Simulation summary

InAl2GaSe6 [R3] by DFT-LDA => formation energy from the elements -0.6 eV/atom
S2SnZn [No. 160], under biaxial strain of -2.4% in the (0001) plane by rev-vdW-DF2 => calculated E_g (direct) 1.324 eV
CoPd3Si8 [No. 65] by PET-OMat-S (machine-learned potential) => formation energy from the elements -0.3 eV/atom
rutile-type ZrO2 [P42/mnm], +1% biaxial strain in the (001) plane, other dimensions held by GGA-PBEsol => static relative permittivity 39; vs measured: unstrained ZrO2 (phase not stated): static permittivity = 25
ordered Hf0.5Zr0.5O2 [No. 115], +1.6% [001] uniaxial strain by HSE06@PBE => calculated E_g (direct) 6.437 eV
Al6C10Hf3Zr3 [No. 164], -2% [0001] uniaxial strain by PET-OMAD-S (machine-learned potential) => cell volume per atom 12 Å³ per atom
La2Bi [I4/mmm], +2.25% biaxial strain in the (001) plane by MACE-MPA-0 (machine-learned potential) => cell volume per atom 35 Å³ per atom
HfMoP2 [No. 44], -2.4% [001] uniaxial strain by GGA-PBE => longest Hf–X distance (X = first-shell neighbor) 2.598 Å, average lateral strain 0.673 %